Calculated properties

1. rhombohedral Cu3AsSeS3 [R3m, No. 160]: HSE12 ΔE_mix vs. P-43m Cu3AsS4 and P-43m Cu3AsSe4 5.483 meV per atom